DFT results

| Formula | Symmetry | System | Theory | Remark | Result |
|---|---|---|---|---|---|
| HF + SiF(OH)3 → H2O + SiF2(OH)2 (in water) | - | non-ionized species at 1 mol·L⁻¹ in pure water, solvent not modeled explicitly | LC-ωPBE-D3(BJ)/SMD//B3LYP-D4 | checked against only a few measurements; the continuum hydrates HF too weakly | Gibbs free energy of reaction at 25 °C -27.3 kJ/mol |
| the reactant complex of the gas-phase protolysis IrF6 + (CH3)3CNH2 → Ir((CH3)3CNH)F5 + HF | - | quartet | PBE0-D3(BJ)//ωB97X-D3(BJ) | not checked against measurements; strong spin-orbit coupling is left out | enthalpy relative to the separated reactants at 298 K -98.3 kJ/mol |
| reaction Co(CH3NC(CH3)NCH2)* → Co* + CH3NC(CH3)NCH2* on Co/Si-terminated CoSi(100) precovered with 6.8 SiCl per nm² | - | lateral cell area: 1.17 nm² | RPBE//rev-vdW-DF2 | the layer rearranges into a higher form than its reference, and a lower one may exist; an adsorbed state may be short-lived; the layer has a lower arrangement that the search missed; the saddle has no imaginary mode on a rigid slab; the layer rearranges into a lower form than its reference | Ea of the reverse step, with the products adsorbed apart as the reference 0.77 eV |
| Σ65 (970)[001] symmetric tilt grain boundary in bcc Ta | - | - | PBEsol | the same calculation in r2SCAN missed its lab check; may depend on the cell's size | σGB (grain boundary energy) 0.951 J m-2 |
| Y,W-codoped polar orthorhombic ZrO2 (Pca2₁) with 12.5% Y and 6.25% W on the cation sites | - | zero pressure, one Zr26Y4W2O64 SQS | r²SCAN+rVV10 | not checked against measurements | bulk modulus (Voigt–Reuss–Hill average) 185 GPa; Hill-averaged shear modulus 96 GPa |
| transition structure for the gas-phase addition of Si(CH3)3(OCH3) to the OSiH2OSiH2OSiH2OSiH2 ring to form Si(CH3)3(OSiH2OSiH2OSiH2OSiH2OCH3) | - | singlet path; second reactant: a molecular model of a siloxane ring of four Si; surface modeled: silica | ωB97X-D3(BJ) | - | Si-O distance (shorter breaking bond) 1.90 Å; Si-O Mayer bond order (shorter breaking bond) 0.60; Si-O distance (longer breaking bond) 1.96 Å; Si-O Mayer bond order (longer breaking bond) 0.50; Si-O distance (shorter forming bond) 1.76 Å; Si-O Mayer bond order (shorter forming bond) 0.77 |
| yttrium-doped wurtzite Ga0.75Sc0.25N (12.5% of cation sites) | - | zero stress, one Ga30Sc12Y6N48 SQS supercell, coherent switching path through the planar layered-hexagonal structure | r2SCAN | not checked against measurements | switching barrier Eb 198.1 meV per formula unit; energy of the switched state relative to the initial state, with the dopant sites unchanged 3.8 meV per formula unit |
| adsorbate-free Si(001)-(2×1) | - | reaction GeH3Cl(g) → GeH3* + Cl* (dissociative adsorption; the two halves go to facing atoms of two dimer rows) at whichever two nearby dimer atoms give the lowest path (bare Si and bare Si), lateral cell area of 2.36 nm² | r²SCAN+rVV10 | the saddle may be that of another motion | ΔE_ZPE of the intrinsic activation barrier (adsorbed state → TS) 0.00 eV; difference in zero-point energy between the transition state and the separated reactants 0.02 eV |
| amorphous WO3 with 4.1 OH per nm² (a model of tungsten's native oxide) | - | reaction O-H* + MoO2Cl2 → O-MoO2Cl* + HCl at a full inhibitor layer of ethanol (bound by EtOH + OH* → C2H5O* + H2O; 3.4 per nm²), less one molecule per cell,, 1.46 nm² cell | optB88-vdW//r²SCAN+rVV10 | not checked against measurements; one patch of a glass that a learned potential made | adsorbed-product state energy with respect to the isolated reactants -0.53 eV; ΔE, separated reactants → separated products -0.04 eV |
| perovskite SrTiO3 with 7 Sn for Ti in 8 formula units | - | one quasi-random cell, stress-free | PBEsol | not checked against measurements | energy measured from the phase-separated perovskites 0.125 SrTiO3 + 0.875 SrSnO3 21.5 meV per formula unit |
| Cu | Fm-3m | substitutional-interstitial Cl-N pair (Cl on the Cu site), 108-site supercell, pair separation 3.84 Å, 1 common host neighbor, N coordinated by 6 Cu | RPBE on rescaled r²SCAN geometries | not checked against measurements | binding energy (positive for attraction) 0.011 eV |
| restructured a-InGaZnO4 with OH groups after adsorption of 0.9 HF molecules per nm² | - | A = 1.16 nm² per surface cell | r²SCAN+rVV10 | from a provisional projection; one patch of a glass that a learned potential made | mean ICOHP of the intact Ga–O back bonds before modification, for surface Ga bonded to 1 F of the added atoms -5.90 eV; final-state average ICOHP of the unbroken back bonds to O of surface Ga atoms having 1 added F neighbors -4.97 eV |